Simulation summary

compound, symmetry, system, functional, remark, result
Ca3Al3SbSi2O14, P321, (01-11) surface, r²SCAN, may be polar, surface energy 1.5 J/m²
HfTa3C2, P-3m1, -, r²SCAN, -, volume 14 Å³ per atom
SiH, "P-3m1, no. 164", -, HSE, -, theoretical least direct gap 2.92 eV
CaVSi2O6, C2/c, (110) surface, r2SCAN+U, -, ionization potential 4.2 eV
MgZnS2, P-4m2, -, r²SCAN, -, density 3.03 g/cm³; energy above competing phases 31 meV/atom; cohesive energy 3.57 eV/atom
Rb2Th2Te5, "Cmce, no. 64", -, r2SCAN+rVV10, -, density 6.33 g/cm³; energy above competing phases -4 meV/atom; cohesive energy 4.44 eV/atom
Li5Cu6(P2O7)4, "P-1, no. 2", -, r2SCAN+U, the magnetic order is undecided, largest atomic moment 0.74 μB; magnetisation 0.12 T; size of the spin polarisation at Fermi level 100 %; lead of parallel spins over the best other order 1 meV per magnetic atom
Na2PtS2, "Cmc2_1, no. 36", "light: 405, lifetime: 1, gap: G0W0, bands: semilocal", AMSET (on r2SCAN's bands), -, mobility of electrons in the cell 15.8 cm²/(V s); mobility of holes in the cell 3.6 cm²/(V s)
PbZn2F6, "P-31m, no. 162", -, AFQMC on cohesion (with the RPA's size correction), -, cohesive energy by AFQMC 3.81 eV per atom; share of the cohesive energy that comes from correlation 31.1 %
CrMnSi2, P21, (100) surface, r²SCAN, -, work function 4.3 eV
Sr2La2MgMnO8, "Pmm2, no. 25", -, r²SCAN, -, net moment 0.0 μB per atom
YInTe2, R-3m, (0001) surface, r2SCAN+rVV10, -, surface energy 0.3 J/m²
Mg6ZnMnO8, "P4/mmm, no. 123", -, r2SCAN+U, -, largest atomic moment 4.14 μB; magnetisation 0.00 T; lead of parallel spins over the best other order -55 meV per magnetic atom
Sr2Al3Si, Pmm2, (010) surface, r²SCAN, -, surface energy 0.9 J/m²
half-Heusler MgCuBi, F-43m, -, r²SCAN, -, bulk modulus 64 GPa
Ti3Mn2In, "P3m1, no. 156", "double counting: fixed, bands: pbesol, kelvin: 600", "PBEsol+DMFT at 600 K with a fixed double counting, paramagnetic", -, paramagnet's gap by DMFT 0.0 eV; lasting local moment by DMFT 2.18 μB; largest instantaneous local moment along one axis by DMFT 2.84 μB
L11 PtCu, -, -, r²SCAN, -, volume 14 Å³ per atom
YScS2, "R-3m, no. 166", -, the RPA on formation and cohesion (on r2SCAN's orbitals), -, cohesive energy by the RPA 5.56 eV per atom; formation energy by the RPA -2.14 eV per atom
RbSnCl3, R3c, -, r2SCAN+rVV10, -, net moment 0.0 μB per atom
AcAgBi2, "P4/nmm, no. 129", (100)-oriented surface, r2SCAN+rVV10, -, work function 3.7 eV
LaNi2Al3, "P6/mmm, no. 191", -, r²SCAN, -, density 5.54 g/cm³; energy above competing phases 61 meV/atom; cohesive energy 4.60 eV/atom; states at Fermi level 0.60 per eV per atom
TiGeO3, R-3, (0001) surface, r2SCAN+U+rVV10, -, surface energy 0.1 J/m²
Sc4Ag2O, "I4/mmm, no. 139", spin-unpolarized, r²SCAN, -, density 5.19 g/cm³; cohesive energy 4.51 eV/atom; states at Fermi level 1.294 per eV per atom
perovskite CaTiO3, "Pnma, no. 62", (100)-oriented surface, r²SCAN, -, surface energy 1.1 J/m²